Simulation summary

BaAs₂O₆ [C2/c], uniaxially strained by -1.5% along [001]; PBEsol; mean electron effective mass 0.46 m_e